{"formula": "tetragonal Ga2PAs", "sg": "P-4m2", "case": "+1% equibiaxial strain in (100)", "xc": "r2SCAN meta-GGA", "V/N [Å3/atom]": 21.8}
{"formula": "trigonal In2NP", "sg": "P3m1", "case": "+0.8% equibiaxial strain in (10-10)", "xc": "DFT-LDA", "density of states within about 0.2 eV of the Fermi energy [states/eV per atom]": 0.130, "energy relative to the unstrained structure [meV atom⁻¹]": 1.171, "direction-averaged in-plane stress σip (positive for tension) [GPa]": 1.197}